{"compound": "AcTc2C2", "space_group": "#70", "method": "r2SCAN meta-GGA", "E_f [eV atom⁻¹]": -0.10}